Calculations on rutile tin dioxide (uniaxial [001] strain of -0.75%) with CHGNet 0.3.0+D3(BJ) (machine-learned potential) (remark: without LO-TO splitting) yield a maximum zone-center phonon frequency (no LO-TO splitting) of 647 1/cm. Measurements on unstrained SnO2 (rutile, P42/mnm) find a highest zone-centre phonon of 782 cm⁻¹ (single crystal, B2g).
Calculations on In3P2Sb (C2221) with vdW-DF-cx yield a relative energy vs. I$\bar{4}$m2 ordering of -10.24 meV atom⁻¹.
With DFT-PBE, we obtain for TiNiAl (No. 156) a formation energy from the elements of -0.21 eV atom⁻¹.
Calculations on Hf$_2$CN (No. 166) (ε$_{biax}$ = -3% in the (0001) plane) with DFT-PBE yield an electronic DOS in a window of about ±0.2 eV centered on the Fermi energy of 0.228 states/eV per atom and a Fermi velocity averaged over the Fermi surface of 8.926 10⁵ m/s.